- LuAu2 (space group No. 139), r2SCAN-relaxed structure: r2SCAN+SOC ballistic conductance per area (across the (001) plane) 0.462 ×10¹⁵ S/m², ballistic conductance per area (across the (100) plane) 0.446 ×10¹⁵ S/m², ballistic conductance per area (across the (110) plane) 0.477 ×10¹⁵ S/m², ballistic conductance per area (across the (101) plane) 0.467 ×10¹⁵ S/m², ballistic conductance per area (across the (111) plane) 0.475 ×10¹⁵ S/m²
- Hf2Ni3Si4 (space group No. 64), geometry optimized at the r²SCAN level, axis convention a < c < b: hybrid DFT (HSE06) ballistic conductance per area (across the (111) plane) 0.428 ×10¹⁵ S/m²
- hexagonal NbB2, r2SCAN-relaxed structure: DFT (r2SCAN) ballistic conductance per area (across the (0001) plane) 1.26 ×10¹⁵ S/m², ballistic conductance per area (across the (10-10) plane) 1.24 ×10¹⁵ S/m², ballistic conductance per area (across the (11-20) plane) 1.25 ×10¹⁵ S/m², ballistic conductance per area (across the (10-11) plane) 1.24 ×10¹⁵ S/m²
- V3B4 (space group No. 71): hybrid DFT (HSE06) (remark: not checked against measurements) ballistic conductance per area (across the (001) plane) 0.690 ×10¹⁵ S/m², ballistic conductance per area (across the (100) plane) 0.843 ×10¹⁵ S/m², ballistic conductance per area (across the (010) plane) 0.749 ×10¹⁵ S/m², ballistic conductance per area (across the (110) plane) 0.763 ×10¹⁵ S/m², ballistic conductance per area (across the (101) plane) 0.837 ×10¹⁵ S/m², ballistic conductance per area (across the (011) plane) 0.745 ×10¹⁵ S/m²
- Nb5Si3B (space group No. 193), r2SCAN-relaxed structure: DFT (r2SCAN) ballistic conductance per area (across the (0001) plane) 0.502 ×10¹⁵ S/m², ballistic conductance per area (across the (10-10) plane) 0.436 ×10¹⁵ S/m², ballistic conductance per area (across the (11-20) plane) 0.437 ×10¹⁵ S/m², ballistic conductance per area (across the (10-11) plane) 0.475 ×10¹⁵ S/m²
- Heusler ScPd2Sn, r2SCAN-relaxed structure: r2SCAN+SOC ballistic conductance per area (across the (001) plane) 0.495 ×10¹⁵ S/m², ballistic conductance per area (across the (110) plane) 0.538 ×10¹⁵ S/m², ballistic conductance per area (across the (111) plane) 0.555 ×10¹⁵ S/m²
- TaNiAs (space group No. 62), r2SCAN-relaxed structure, b < a < c: DFT (r2SCAN) ballistic conductance per area (across the (111) plane) 0.152 ×10¹⁵ S/m²
- HfNiSi (space group Pnma), r2SCAN structure, axes b < a < c: DFT (r2SCAN) ballistic conductance per area (across the (111) plane) 0.0705 ×10¹⁵ S/m²
- CaPtGa (space group No. 62), r2SCAN-relaxed structure, b < a < c: DFT (PBEsol) ballistic conductance per area (across the (111) plane) 0.587 ×10¹⁵ S/m²
- Mo2Ni6P3 (space group No. 59), geometry optimized at the r²SCAN level, axis convention a < c < b: r2SCAN+SOC ballistic conductance per area (across the (111) plane) 0.368 ×10¹⁵ S/m²
- ZrOsSi (space group Pnma), r2SCAN structure, axes b < a < c: DFT (PBEsol) (remark: it has a gap, or nearly one, in some functional, so may be no metal) ballistic conductance per area (across the (111) plane) 0.105 ×10¹⁵ S/m²
- WCoB (space group No. 62), r2SCAN-relaxed structure, b < a < c: LAK ballistic conductance per area (across the (001) plane) 0.162 ×10¹⁵ S/m², ballistic conductance per area (across the (100) plane) 0.158 ×10¹⁵ S/m², ballistic conductance per area (across the (010) plane) 0.239 ×10¹⁵ S/m², ballistic conductance per area (across the (110) plane) 0.221 ×10¹⁵ S/m², ballistic conductance per area (across the (101) plane) 0.169 ×10¹⁵ S/m², ballistic conductance per area (across the (011) plane) 0.233 ×10¹⁵ S/m²
- Au3Cd5 (space group No. 140), r2SCAN-relaxed structure: r2SCAN+SOC ballistic conductance per area (across the (001) plane) 0.347 ×10¹⁵ S/m², ballistic conductance per area (across the (100) plane) 0.319 ×10¹⁵ S/m², ballistic conductance per area (across the (110) plane) 0.296 ×10¹⁵ S/m², ballistic conductance per area (across the (101) plane) 0.331 ×10¹⁵ S/m², ballistic conductance per area (across the (111) plane) 0.329 ×10¹⁵ S/m²
- YAu2Si2 (space group No. 139), r2SCAN-relaxed structure: DFT (r2SCAN) ballistic conductance per area (across the (001) plane) 0.439 ×10¹⁵ S/m², ballistic conductance per area (across the (100) plane) 0.422 ×10¹⁵ S/m², ballistic conductance per area (across the (110) plane) 0.414 ×10¹⁵ S/m², ballistic conductance per area (across the (101) plane) 0.433 ×10¹⁵ S/m², ballistic conductance per area (across the (111) plane) 0.421 ×10¹⁵ S/m²
- hcp Ti: DFT (PBEsol) (remark: not checked against measurements; the lattice has imaginary phonons at 295 K in one or more functionals) ballistic conductance per area (across the (0001) plane) 0.737 ×10¹⁵ S/m², ballistic conductance per area (across the (10-10) plane) 0.626 ×10¹⁵ S/m², ballistic conductance per area (across the (11-20) plane) 0.648 ×10¹⁵ S/m², ballistic conductance per area (across the (10-11) plane) 0.658 ×10¹⁵ S/m², ballistic conductance per area (mean over all planes) 0.670 ×10¹⁵ S/m²
- Ti2GaC MAX phase (space group No. 194), r2SCAN-relaxed structure: DFT (PBEsol) ballistic conductance per area (across the (0001) plane) 0.196 ×10¹⁵ S/m², ballistic conductance per area (across the (10-10) plane) 0.537 ×10¹⁵ S/m², ballistic conductance per area (across the (11-20) plane) 0.511 ×10¹⁵ S/m², ballistic conductance per area (across the (10-11) plane) 0.531 ×10¹⁵ S/m²
- B20 PdAl: RPBE (remark: not checked against measurements) ballistic conductance per area (across the (001) plane) 0.425 ×10¹⁵ S/m², ballistic conductance per area (across the (110) plane) 0.410 ×10¹⁵ S/m², ballistic conductance per area (across the (111) plane) 0.425 ×10¹⁵ S/m², ballistic conductance per area (mean over all planes) 0.421 ×10¹⁵ S/m²
- Ca3Al2Si2 (space group Immm), r2SCAN structure, axes a < b < c: LAK ballistic conductance per area (across the (001) plane) 0.0591 ×10¹⁵ S/m², ballistic conductance per area (across the (100) plane) 0.263 ×10¹⁵ S/m², ballistic conductance per area (across the (010) plane) 0.220 ×10¹⁵ S/m², ballistic conductance per area (across the (110) plane) 0.254 ×10¹⁵ S/m², ballistic conductance per area (across the (101) plane) 0.257 ×10¹⁵ S/m², ballistic conductance per area (across the (011) plane) 0.216 ×10¹⁵ S/m²
- NbSn2 (space group No. 70), r2SCAN-relaxed structure, a < b < c: DFT (r2SCAN) ballistic conductance per area (across the (111) plane) 0.367 ×10¹⁵ S/m²
- NaAuIn2 (space group No. 63), geometry optimized at the r²SCAN level, axis convention a < c < b: LAK ballistic conductance per area (across the (111) plane) 0.417 ×10¹⁵ S/m²
- TaNi2Te2 (space group No. 62), r2SCAN-relaxed structure, b < a < c: DFT (PBEsol) (remark: without dispersion, so weakly bound layers or chains may lie too far apart) ballistic conductance per area (across the (001) plane) 0.0632 ×10¹⁵ S/m², ballistic conductance per area (across the (100) plane) 0.402 ×10¹⁵ S/m², ballistic conductance per area (across the (010) plane) 0.414 ×10¹⁵ S/m², ballistic conductance per area (across the (110) plane) 0.412 ×10¹⁵ S/m², ballistic conductance per area (across the (101) plane) 0.379 ×10¹⁵ S/m², ballistic conductance per area (across the (011) plane) 0.407 ×10¹⁵ S/m²
- LaCuGe2 (space group No. 63), r2SCAN cell and atomic positions, with b > a > c: DFT (PBEsol) ballistic conductance per area (across the (001) plane) 0.324 ×10¹⁵ S/m², ballistic conductance per area (across the (100) plane) 0.332 ×10¹⁵ S/m², ballistic conductance per area (across the (010) plane) 0.231 ×10¹⁵ S/m², ballistic conductance per area (across the (110) plane) 0.331 ×10¹⁵ S/m², ballistic conductance per area (across the (101) plane) 0.306 ×10¹⁵ S/m², ballistic conductance per area (across the (011) plane) 0.325 ×10¹⁵ S/m²
- AuTe2Cl (space group Cmcm), r2SCAN structure, axes a < c < b: DFT (PBEsol) (remark: without dispersion, so weakly bound layers or chains may lie too far apart; its Fermi surface is small, so slight doping could change this greatly) ballistic conductance per area (across the (111) plane) 0.0592 ×10¹⁵ S/m²
- ZrBi (space group No. 63), r2SCAN-relaxed structure, a < b < c: r2SCAN+SOC ballistic conductance per area (across the (111) plane) 0.225 ×10¹⁵ S/m²
- HfNi4P2 (space group No. 136), r2SCAN-relaxed structure: r2SCAN+SOC ballistic conductance per area (across the (001) plane) 0.660 ×10¹⁵ S/m², ballistic conductance per area (across the (100) plane) 0.565 ×10¹⁵ S/m², ballistic conductance per area (across the (110) plane) 0.584 ×10¹⁵ S/m², ballistic conductance per area (across the (101) plane) 0.643 ×10¹⁵ S/m², ballistic conductance per area (across the (111) plane) 0.630 ×10¹⁵ S/m²
- Pt3Bi2S2 (space group No. 199), r2SCAN-relaxed structure: LAK ballistic conductance per area (across the (001) plane) 0.208 ×10¹⁵ S/m², ballistic conductance per area (across the (110) plane) 0.207 ×10¹⁵ S/m², ballistic conductance per area (across the (111) plane) 0.210 ×10¹⁵ S/m²
- LiNi2Sn (space group No. 225): DFT (PBEsol) (remark: not checked against measurements; the lattice has imaginary phonons at 295 K in one or more functionals) ballistic conductance per area (across the (001) plane) 1.02 ×10¹⁵ S/m², ballistic conductance per area (across the (110) plane) 1.04 ×10¹⁵ S/m², ballistic conductance per area (across the (111) plane) 1.06 ×10¹⁵ S/m², ballistic conductance per area (mean over all planes) 1.04 ×10¹⁵ S/m²
- SrPtSn (space group No. 62), r2SCAN-relaxed structure, b < a < c: DFT (PBEsol) ballistic conductance per area (across the (001) plane) 0.315 ×10¹⁵ S/m², ballistic conductance per area (across the (100) plane) 0.261 ×10¹⁵ S/m², ballistic conductance per area (across the (010) plane) 0.350 ×10¹⁵ S/m², ballistic conductance per area (across the (110) plane) 0.330 ×10¹⁵ S/m², ballistic conductance per area (across the (101) plane) 0.303 ×10¹⁵ S/m², ballistic conductance per area (across the (011) plane) 0.354 ×10¹⁵ S/m²
- MgNi2P (space group No. 62), structure relaxed with r2SCAN, axes chosen so that a > b > c: LAK ballistic conductance per area (across the (111) plane) 0.318 ×10¹⁵ S/m²
- Mg2Cu (space group No. 70), lattice parameters ordered a < b < c: TASK (remark: not checked against measurements) ballistic conductance per area (across the (111) plane) 0.497 ×10¹⁵ S/m², ballistic conductance per area (mean over all planes) 0.465 ×10¹⁵ S/m²
- D024 ZrPt3, r2SCAN-relaxed structure: DFT (PBEsol) ballistic conductance per area (across the (0001) plane) 0.155 ×10¹⁵ S/m², ballistic conductance per area (across the (10-10) plane) 0.0927 ×10¹⁵ S/m², ballistic conductance per area (across the (11-20) plane) 0.0926 ×10¹⁵ S/m², ballistic conductance per area (across the (10-11) plane) 0.109 ×10¹⁵ S/m²
- ZrTi2Ni9 (space group R-3m), r2SCAN structure: hybrid DFT (HSE06) ballistic conductance per area (across the (0001) plane) 0.259 ×10¹⁵ S/m², ballistic conductance per area (across the (10-10) plane) 0.162 ×10¹⁵ S/m², ballistic conductance per area (across the (11-20) plane) 0.158 ×10¹⁵ S/m², ballistic conductance per area (across the (10-11) plane) 0.170 ×10¹⁵ S/m²